{"compound": "CsAgBr2Cl", "space_group": "I4/mmm", "method": "MACE-MPA-0 (machine-learned potential)", "remark": "without LO-TO splitting", "highest Γ-point phonon frequency [cm-1]": 276}
{"compound": "Mn2HfMoO8", "space_group": "Cmmm", "method": "MACE-MPA-0 (machine-learned potential)", "remark": "without LO-TO splitting", "highest Γ-point phonon frequency [cm-1]": 741}
{"compound": "Fe5Pt3", "space_group": "I4/mmm", "method": "PBEsol", "remark": "without LO-TO splitting", "highest Γ-point phonon frequency [cm-1]": 269}
{"compound": "Ta4IrCd3", "space_group": "Pmmm", "method": "SevenNet-0 (machine-learned potential)", "remark": "doubtful: it relaxed to a cell whose proportions differ from the given one's by over 8%; without LO-TO splitting", "highest Γ-point phonon frequency [cm-1]": 182}
{"compound": "TaRhGa", "space_group": "Pnma", "method": "PBEsol", "remark": "without LO-TO splitting", "highest Γ-point phonon frequency [cm-1]": 279}
{"compound": "BaYBi", "space_group": "I4/mmm", "method": "PET-MAD-S 1.6 (machine-learned potential)", "remark": "without LO-TO splitting", "highest Γ-point phonon frequency [cm-1]": 153}
{"compound": "Ta3W3Mo2", "space_group": "Immm", "method": "PBEsol", "remark": "without LO-TO splitting", "highest Γ-point phonon frequency [cm-1]": 242}
{"compound": "KIn3I4", "space_group": "Cmmm", "method": "PBEsol", "remark": "without LO-TO splitting", "highest Γ-point phonon frequency [cm-1]": 115}
{"compound": "ScTiNi", "space_group": "P-62m", "method": "PET-OMat-S (machine-learned potential)", "remark": "without LO-TO splitting", "highest Γ-point phonon frequency [cm-1]": 278}
{"compound": "C4H6N4O4", "space_group": "R-3", "system": "P = 2 GPa", "method": "rVV10", "remark": "without LO-TO splitting", "highest Γ-point phonon frequency [cm-1]": 3410}
{"compound": "Mn3Ag11", "space_group": "C2/m", "method": "SevenNet-l3i5 (machine-learned potential)", "remark": "without LO-TO splitting", "highest Γ-point phonon frequency [cm-1]": 163}
{"compound": "LaRhIn4Si2", "space_group": "P4/mmm", "method": "PET-MAD-S 1.6 (machine-learned potential)", "remark": "without LO-TO splitting", "highest Γ-point phonon frequency [cm-1]": 473}